compound  space group  theory  mean electron effective mass [m_e]
Ba3Er2O5Cl2  I4/mmm  DFT (r2SCAN)  0.60